According to DFT (r2SCAN), YPtGe (space group Pnma) has a ΔHf of -1.23 eV atom⁻¹.
At the r²SCAN+rVV10 level, the cesium bismuth fluoride Cs₃Bi₂F₉ (space group R-3m) shows a crystallographic density Dx of 4.73 g/cm3, a decomposition energy ΔEd (compound minus competing phases) of 199 meV atom⁻¹ and a cohesive energy Ec of 3.75 eV atom⁻¹.
At the DFT-PBE level, rhombohedral FNdO (space group R-3m) (remark: 4f levels left out) shows a computed direct band gap of 4.51 eV.
At the hybrid DFT (HSE06) level, BiZnO2Br (space group P4mm) shows a computed band gap of 3.35 eV.
According to DFT-PBE, LiCrVF6 (space group P-31c) has a crystallographic density Dx of 3.72 g/cm3, a decomposition energy ΔEd (compound minus competing phases) of 43 meV atom⁻¹ and a cohesive energy Ec of 4.69 eV atom⁻¹.
At the DFT-PBE level, the titanium phosphide Ti₄P₃ (space group I-43d) shows a ΔHf of -1.18 eV atom⁻¹.
According to DFT (r2SCAN), KFeO3 (space group Pm-3m) has a computed band gap of 0.00 eV.
At the DFT (r2SCAN) level, the scandium iron arsenide ScFe₄As₂ (space group P4₂/mnm) shows a largest local moment of 2.76 Bohr magnetons, a magnetic polarization J of 1.20 T, a magnitude of the spin polarisation P at the Fermi energy of 63 % and an energetic preference for ferromagnetism over the lowest-lying alternative ordering of 61 meV per magnetic atom.
According to hybrid DFT (HSE06), FLi₇N₂ (space group R-3m) has a computed band gap of 2.88 eV.
At the DFT (r2SCAN) level, YAg4Si2 (space group Cmmm) shows a bulk modulus B of 104 GPa.
According to HSEsol, the potassium magnesium indium antimonide KMgInSb₂ (space group P3m1) has a computed direct band gap of 0.23 eV, a crystallographic density Dx of 4.35 g/cm3 and a decomposition energy ΔEd (compound minus competing phases) of 11 meV atom⁻¹.
According to GW (G₀W₀@HSE06), the sodium cobalt hydride Na₂CoH₅ (space group P4/mmm) (start: HSE06) has a computed band gap of 3.77 eV.
At the r²SCAN+rVV10 level, the silver titanium telluride Ag₄TiTe₄ (space group I-42m) shows a net magnetization of 0.00 μB per atom.
At the DFT (r2SCAN) level, the manganese phosphide Mn₃P (space group I-4) shows a net magnetization of 0.00 μB per atom.
At the DFT (r2SCAN) level, WCoIr2 (space group Cmcm) shows a crystallographic density Dx of 19.03 g/cm3, a decomposition energy ΔEd (compound minus competing phases) of 25 meV atom⁻¹, a cohesive energy Ec of 6.99 eV atom⁻¹ and a DOS at EF of 0.49 per eV per atom.
At the r²SCAN+rVV10 level, Na2V2OS2 (space group I4/mmm) shows a ΔHf of -1.56 eV atom⁻¹.
At the DFT (r2SCAN) level, URu3Si2 (space group P6/mmm) shows a V/N of 15.9 Å³/atom.
According to r²SCAN+U, MnWO3F3 (space group P1) has a ΔHf of -2.47 eV atom⁻¹.
According to DFT (r2SCAN), Mn3B (space group Cmcm) has a V/N of 10.8 Å³/atom.
According to an optimally tuned hybrid (PBE-based, with a spin-orbit correction), the sodium scandium selenide NaScSe₂ (space group R-3m) has an offset of the lowest direct gap above the band gap, calculated with the optimally tuned hybrid of 0.90 eV.
At the DFT (r2SCAN) level, FLaMnSi (space group P4/nmm) shows a ΔHf of -1.92 eV atom⁻¹.
At the r²SCAN+rVV10 level, the lithium copper manganese telluride Li₂Cu₃Mn₅Te₁₀ (space group P2) shows a largest local moment of 4.19 Bohr magnetons, a magnetic polarization J of 0.41 T, a magnitude of the spin polarisation P at the Fermi energy of 100 % and an energetic preference for ferromagnetism over the lowest-lying alternative ordering of 33 meV per magnetic atom.
According to hybrid DFT (HSE06), B₂O₃ (space group Fmm2) has a computed band gap of 7.20 eV. In the lab, B2O3 (phase not stated) shows a band gap of 9.0 eV.
At the r²SCAN, quasi-harmonic to first order level, VRuRhZn (space group P4/nmm) shows a r²SCAN orientation-averaged coefficient of linear thermal expansion at room temperature of 7.9 ppm/°C, an average linear thermal expansion coefficient from 300 to 1000 K calculated with r2SCAN of 8.4 ppm/°C and a mode-averaged Grüneisen parameter at room temperature calculated with the r²SCAN functional of 1.95.